Simulation summary

When HfZr4Se10 [R-3m] is calculated with r2SCAN, the density of states N(E) averaged over approximately EF ± 0.4 eV is 0.249 states/eV per atom.
We ran WC on CoAg2Al3 [P3m1] (spins ferromagnetic) and found that its density of states N(E) averaged over approximately EF ± 0.4 eV is 0.569 states/eV per atom, its spin polarisation in the vicinity of the Fermi level is -27.71 % and its maximum site-projected spin moment is 1.021 Bohr magnetons.
When In₄Mn [Im3̄m] is calculated with SCAN, the density of states N(E) averaged over approximately EF ± 0.4 eV is 0.420 states/eV per atom and the maximum site-projected spin moment is 3.162 Bohr magnetons.
We ran r2SCAN on Ni₃CoSi₈ [C2/m] (uniaxial strain ε = +1.5% along [010]) and found that its density of states N(E) averaged over approximately EF ± 0.4 eV is 0.165 states/eV per atom.
We ran r2SCAN on ordered Nb₀.₅Ta₀.₅Si [Pmm2] (at p = 2.5 GPa) and found that its density of states N(E) averaged over approximately EF ± 0.4 eV is 0.435 states/eV per atom.
We ran optB86b-vdW on MoSb2 [Pnnm] and found that its density of states N(E) averaged over approximately EF ± 0.4 eV is 0.872 states/eV per atom.
When Co₂ZrH₄ [I4₁/a] (keeping the ZrV₂H₄ lattice) is calculated with PBE, the density of states N(E) averaged over approximately EF ± 0.4 eV is 0.582 states/eV per atom, the spin polarisation in the vicinity of the Fermi level is -50.06 % and the maximum site-projected spin moment is 1.258 Bohr magnetons.
When ordered PtGe₀.₅Si₀.₅ [Pmc2₁] (uniaxial strain ε = +1.5% along [010]) is calculated with PBE, the density of states N(E) averaged over approximately EF ± 0.4 eV is 0.257 states/eV per atom.
We ran PBE on NiCo₃Si₈ [Pmmm] (uniaxial strain ε = +2% along [001]) and found that its density of states N(E) averaged over approximately EF ± 0.4 eV is 0.277 states/eV per atom, its strain-induced change in total energy is 2.974 meV atom⁻¹ and its applied uniaxial stress (σ > 0 for tension) is 3.514 GPa.
When Si₈CGe₇ [Amm2] (uniaxially strained by +2% along [100], zero transverse strain) is calculated with r2SCAN, the density of states N(E) averaged over approximately EF ± 0.4 eV is 0.054 states/eV per atom, the strain-induced change in total energy is 4.232 meV atom⁻¹ and the applied uniaxial stress (σ > 0 for tension) is 3.439 GPa.
When Nb₃SnPb₂O₉ [P4/mmm] ([001], [100] shear strain component = +1.5%) is calculated with PBEsol, the density of states N(E) averaged over approximately EF ± 0.4 eV is 0.349 states/eV per atom, the strain-induced change in total energy is -0.003 meV atom⁻¹ and the shear stress is 0.088 GPa.
When W₅TaN₆ [P3m1] (keeping the TaNb₅N₆ lattice) is calculated with r2SCAN, the density of states N(E) averaged over approximately EF ± 0.4 eV is 0.706 states/eV per atom.
When NbMo₂TiS₈ [P3m1] (biaxial ε∥ = +1%, (0001) plane) is calculated with vdW-DF-C09, the density of states N(E) averaged over approximately EF ± 0.4 eV is 0.292 states/eV per atom.
When ReW₃S₈ [P6̄m2] is calculated with PBE+D3(BJ), the density of states N(E) averaged over approximately EF ± 0.4 eV is 0.243 states/eV per atom and the spin polarisation in the vicinity of the Fermi level is 15.32 %.
When ordered Si₁.₅Ge₀.₅C [P3m1] (at p = 4.5 GPa) is calculated with PBEsol, the density of states N(E) averaged over approximately EF ± 0.4 eV is 0.214 states/eV per atom.
We ran r2SCAN+rVV10 on NbTaTi₂Si₈ [Cm] and found that its density of states N(E) averaged over approximately EF ± 0.4 eV is 0.364 states/eV per atom.
We ran r2SCAN on Ni₄Pt₃ [Cm] (without spin polarization) (remark: doubtful) and found that its density of states N(E) averaged over approximately EF ± 0.4 eV is 1.799 states/eV per atom.
We ran PW91 on AlTa₃C₂ [P6₃/mmc] (biaxial ε∥ = +2.4%, (101̄0) plane) and found that its density of states N(E) averaged over approximately EF ± 0.4 eV is 0.224 states/eV per atom.
When Sn2GeSi [Cm] (+1.6% uniaxial strain along [100], other dimensions held) is calculated with PBE, the density of states N(E) averaged over approximately EF ± 0.4 eV is 0.077 states/eV per atom, the strain-induced change in total energy is 1.959 meV atom⁻¹ and the applied uniaxial stress (σ > 0 for tension) is 1.502 GPa.
We ran AM05 on Pd₃Co₂Si₁₀ [I4/mmm] (biaxial ε∥ = +0.8%, (001) plane) and found that its density of states N(E) averaged over approximately EF ± 0.4 eV is 0.253 states/eV per atom.
We ran revPBE+D3 on Cd₁₃Na [Fm3̄c] (remark: doubtful) and found that its density of states N(E) averaged over approximately EF ± 0.4 eV is 0.222 states/eV per atom.
We ran LDA on MoTi₃Si₂C₆ [C2] (+2% (001) biaxial strain, out-of-plane dimension fixed) and found that its density of states N(E) averaged over approximately EF ± 0.4 eV is 0.479 states/eV per atom.
When ordered Ta₀.₅Nb₀.₅N [P6̄] (uniaxial strain ε = -4.5% along [0001]) is calculated with PBEsol, the density of states N(E) averaged over approximately EF ± 0.4 eV is 0.118 states/eV per atom.
When SnFe3Ge2 [P-6m2] (spins alternating (0001) planes) is calculated with PBEsol, the density of states N(E) averaged over approximately EF ± 0.4 eV is 0.766 states/eV per atom, the maximum site-projected spin moment is 1.542 Bohr magnetons and the ΔE relative to the FM-initialized calculation is -8.33 meV per Fe atom.